DFT results

copper dialuminide (space group I4/mcm), C-O interstitial pair, θ phase structure, 96-site supercell, 2.75 Å apart, sharing 2 host neighbours, C beside 4 Al, O beside 4 Al by RPBE on rescaled r²SCAN geometries (remark: not checked against measurements; may not be converged with the k-mesh) -> E_b (positive if bound) 0.018 eV
one Rh adatom on free-standing monolayer 1H-MoS2 with a 21.8° pentagon-heptagon tilt boundary containing Mo-Mo bonds by r²SCAN+rVV10 (remark: this method missed its lab check) -> E_bind at the most favourable binding site, free-atom reference, positive when bound 5.15 eV, transition-state energy for penetration relative to the free atom -3.67 eV, most favourable site energy per Rh atom relative to bulk Rh 0.64 eV, energy change on moving one Rh atom from the bulk to the transition state for crossing the sheet 2.12 eV, relative energy of the deepest site (zero: adatom on pristine sheet) -2.16 eV, energy at the top of the pass-through path measured from the adatom state on the pristine monolayer -0.69 eV
h-BN monolayer, free-standing, with a 21.8° tilt grain boundary of 5- and 7-membered rings with like-atom N-N bonds, and one Sb atom by rev-vdW-DF2 on r²SCAN+rVV10 geometries (remark: the same calculation in r2SCAN+rVV10 missed its lab check) -> E_bind at the most favourable binding site, free-atom reference, positive when bound 1.15 eV, transition-state energy for penetration relative to the free atom 2.82 eV, relative energy of the deepest site (zero: adatom on pristine sheet) -0.98 eV, energy at the top of the pass-through path measured from the adatom state on the pristine monolayer 3.00 eV
one Mn atom on free-standing monolayer h-BN with a divacancy by r²SCAN+rVV10 (remark: this method missed its lab check) -> E_bind at the most favourable binding site, free-atom reference, positive when bound 7.04 eV, transition-state energy for penetration relative to the free atom -6.99 eV, most favourable site energy per Mn atom relative to bulk Mn -3.59 eV, energy change on moving one Mn atom from the bulk to the transition state for crossing the sheet -3.54 eV, relative energy of the deepest site (zero: adatom on pristine sheet) -6.88 eV, energy at the top of the pass-through path measured from the adatom state on the pristine monolayer -6.83 eV
one Pd atom on free-standing pristine monolayer 1T-PtSe2 by HSE06+rVV10 on r²SCAN+rVV10 geometries (remark: the same calculation in r2SCAN+rVV10 missed its lab check) -> E_bind at the most favourable binding site, free-atom reference, positive when bound 2.20 eV
one Al atom on free-standing monolayer h-BN with a single B vacancy whose 3 rim atoms are replaced by O by r²SCAN+rVV10 (remark: this method missed its lab check) -> E_bind at the most favourable binding site, free-atom reference, positive when bound 0.51 eV, transition-state energy for penetration relative to the free atom 0.80 eV, most favourable site energy per Al atom relative to bulk Al 3.22 eV, energy change on moving one Al atom from the bulk to the transition state for crossing the sheet 4.54 eV, relative energy of the deepest site (zero: adatom on pristine sheet) -0.22 eV, energy at the top of the pass-through path measured from the adatom state on the pristine monolayer 1.10 eV
single Ru atom on free-standing graphene with a double vacancy in its 555-777 reconstruction by rev-vdW-DF2 on r²SCAN+rVV10 geometries (remark: the same calculation in r2SCAN+rVV10 missed its lab check) -> E_bind at the most favourable binding site, free-atom reference, positive when bound 3.37 eV, transition-state energy for penetration relative to the free atom -0.40 eV, relative energy of the deepest site (zero: adatom on pristine sheet) -1.55 eV, energy at the top of the pass-through path measured from the adatom state on the pristine monolayer 1.42 eV
iridium (space group Fm-3m), C-H interstitial pair, 108-site supercell, 4.70 Å apart, sharing no host neighbours, C beside 6 Ir, H beside 6 Ir by PBEsol on rescaled r²SCAN geometries (remark: not checked against measurements) -> E_b (positive if bound) -0.018 eV
molybdenum (space group Im-3m), pair of C atoms occupying interstitial sites, 108-site supercell, 2.45 Å apart, sharing 3 host neighbours, each C beside 6 Mo by PBEsol on rescaled r²SCAN geometries (remark: not checked against measurements; the interaction reaches far, so further shells and periodic images may matter) -> E_b (positive if bound) -0.591 eV
single Al atom on unsupported 1H-phase MoSe2 monolayer with one Mo atom removed by RPBE on r²SCAN+rVV10 geometries (remark: the same calculation in r2SCAN+rVV10 missed its lab check) -> E_bind at the most favourable binding site, free-atom reference, positive when bound 6.04 eV, relative energy of the deepest site (zero: adatom on pristine sheet) -5.26 eV
individual Br atom on a suspended single-layer h-BN membrane with an isolated boron monovacancy by rev-vdW-DF2 on r²SCAN+rVV10 geometries (remark: barely checked against measurements) -> BE at the most stable site (vs. gas-phase atom, positive if bound) 2.27 eV, energy relative to ½ Br2 (at its deepest site) -1.03 eV, energy relative to an adatom on the pristine sheet (at its deepest site) -1.68 eV
single Cr atom on freestanding 1H-MoTe2 monolayer with one Te vacancy in the top Te layer by r²SCAN+rVV10 (remark: this method missed its lab check) -> E_bind at the most favourable binding site, free-atom reference, positive when bound 3.09 eV, transition-state energy for penetration relative to the free atom -0.16 eV, most favourable site energy per Cr atom relative to bulk Cr 0.66 eV, energy change on moving one Cr atom from the bulk to the transition state for crossing the sheet 3.59 eV, relative energy of the deepest site (zero: adatom on pristine sheet) -1.97 eV, energy at the top of the pass-through path measured from the adatom state on the pristine monolayer 0.97 eV
one Ir atom on defect-free freestanding single-layer 1H-MoSe2 by HSE06+rVV10 on r²SCAN+rVV10 geometries (remark: the same calculation in r2SCAN+rVV10 missed its lab check) -> E_bind at the most favourable binding site, free-atom reference, positive when bound 2.86 eV, transition-state energy for penetration relative to the free atom -2.04 eV
single Sn atom on freestanding monolayer 1H-MoS2 with a top-and-bottom S pair both substituted by O by rev-vdW-DF2 on r²SCAN+rVV10 geometries (remark: the same calculation in r2SCAN+rVV10 missed its lab check) -> E_bind at the most favourable binding site, free-atom reference, positive when bound 1.42 eV, transition-state energy for penetration relative to the free atom 4.02 eV, relative energy of the deepest site (zero: adatom on pristine sheet) -0.21 eV, energy at the top of the pass-through path measured from the adatom state on the pristine monolayer 5.23 eV
one Bi atom on free-standing monolayer h-BN with a six-atom hole (one ring) by r²SCAN+rVV10 (remark: this method missed its lab check) -> E_bind at the most favourable binding site, free-atom reference, positive when bound 4.55 eV, most favourable site energy per Bi atom relative to bulk Bi -2.00 eV, relative energy of the deepest site (zero: adatom on pristine sheet) -4.37 eV
one Ca atom on free-standing pristine monolayer 1T-HfS2 by RPBE on r²SCAN+rVV10 geometries (remark: the same calculation in r2SCAN+rVV10 missed its lab check) -> E_bind at the most favourable binding site, free-atom reference, positive when bound 2.97 eV
single Cs atom on freestanding 1H-MoSe2 monolayer with one Se vacancy in the top Se layer by rev-vdW-DF2 on r²SCAN+rVV10 geometries (remark: the same calculation in r2SCAN+rVV10 missed its lab check) -> E_bind at the most favourable binding site, free-atom reference, positive when bound 2.59 eV, transition-state energy for penetration relative to the free atom 6.68 eV, relative energy of the deepest site (zero: adatom on pristine sheet) -1.12 eV, energy at the top of the pass-through path measured from the adatom state on the pristine monolayer 8.15 eV
single W atom on S-deficient freestanding monolayer 1H-WS2, two neighbouring S atoms removed from the top surface by HSE06+rVV10 on r²SCAN+rVV10 geometries (remark: the same calculation in r2SCAN+rVV10 missed its lab check) -> E_bind at the most favourable binding site, free-atom reference, positive when bound 5.42 eV, transition-state energy for penetration relative to the free atom -2.15 eV, relative energy of the deepest site (zero: adatom on pristine sheet) -4.07 eV, energy at the top of the pass-through path measured from the adatom state on the pristine monolayer -0.80 eV
single Ti atom on freestanding 1H-phase MoTe2 monolayer with two Te vacancies on opposite faces at nearest sites by HSE06+rVV10 on r²SCAN+rVV10 geometries (remark: the same calculation in r2SCAN+rVV10 missed its lab check) -> E_bind at the most favourable binding site, free-atom reference, positive when bound 4.71 eV, transition-state energy for penetration relative to the free atom -3.77 eV, relative energy of the deepest site (zero: adatom on pristine sheet) -2.88 eV, energy at the top of the pass-through path measured from the adatom state on the pristine monolayer -1.94 eV
copper (space group Fm-3m), Zr_Cu-O_i pair, 108-site supercell, 1.97 Å apart, sharing 4 host neighbours, O beside 5 Cu by PBEsol on rescaled r²SCAN geometries (remark: not checked against measurements) -> E_b (positive if bound) 1.131 eV
individual C atom on a suspended single-layer h-BN membrane with an isolated boron monovacancy by RPBE-D3(0) on r²SCAN+rVV10 geometries (remark: barely checked against measurements) -> BE at the most stable site (vs. gas-phase atom, positive if bound) 13.05 eV
one Y atom on free-standing monolayer 1H-MoS2 with two neighbouring S vacancies in the upper face by RPBE on r²SCAN+rVV10 geometries (remark: the same calculation in r2SCAN+rVV10 missed its lab check; a site away from the opening is lower) -> E_bind at the most favourable binding site, free-atom reference, positive when bound 5.06 eV, relative energy of the deepest site (zero: adatom on pristine sheet) -3.27 eV
Bi adatom on free-standing graphene with a F-passivated six-atom pore (one ring missing), one F on each of the 6 rim atoms by rev-vdW-DF2 on r²SCAN+rVV10 geometries (remark: the same calculation in r2SCAN+rVV10 missed its lab check; a lower state that displaces an atom of the sheet isn't counted; a site away from the opening is lower) -> E_bind at the most favourable binding site, free-atom reference, positive when bound 0.12 eV, relative energy of the deepest site (zero: adatom on pristine sheet) 0.06 eV
single Ta atom on unsupported 1H-phase WSe2 monolayer with one substitutional O at an upper-face Se site by RPBE on r²SCAN+rVV10 geometries (remark: the same calculation in r2SCAN+rVV10 missed its lab check; a lower state that displaces an atom of the sheet isn't counted) -> E_bind at the most favourable binding site, free-atom reference, positive when bound 2.94 eV, relative energy of the deepest site (zero: adatom on pristine sheet) -1.75 eV